Computed values

A divacancy (V2) (V(C)–V(C)) in C (carbon) [#227] (charge -1, spin 1/2, about Cs symmetry, nucleus: C with 3 C at 1.50 to 1.51 Å, 3.05 Å from the atom with the most spin) was studied in PBEsol on HSE06 geometries (remark: may be spin-contaminated), where its ¹³C isotropic hyperfine parameter a_iso equals 110 MHz, its ¹³C anisotropic hyperfine parameter b (A∥ = a + 2b) equals 24.5 MHz and its net unpaired spin inside the atomic Voronoi polyhedron equals 0.238 electrons.